DFT results

Task: estimate the ωB97M-V/C-PCM//B3LYP-D4 with no outer waters result for the 2H⁺/2e⁻ reduction of [Sn(C<sub>2</sub>O<sub>4</sub>)(OH)<sub>3</sub>(H<sub>2</sub>O)]⁻ to [Sn(C<sub>2</sub>O<sub>4</sub>)(OH)]⁻ and 3 H<sub>2</sub>O in water (ligand, in any protonation state: oxalate) (remark: the same calculation in ωB97M-V/SMD missed its lab check).
Answer: standard reduction potential vs SHE 0.26 V

Task: estimate the DD-r²SCAN result for a vacancy–Y defect pair (V<sub>O</sub>–Y<sub>Hf</sub>) in baddeleyite-type hafnium dioxide (oxygen site having 3 hafnium neighbours, mean distance 2.08 Å, excess of spin-up over spin-down worth 0 μB at charge +1 and 1 μB at charge 0, charge 0 relaxed to a metastable form) (remark: the host also self-traps holes; such barriers missed their lab check, and real ones can be far lower).
Answer: classical capture barrier from the configuration-coordinate curves (hole capture at charge 0) 2.21 eV and Marcus capture barrier (hole capture at charge 0) 1.65 eV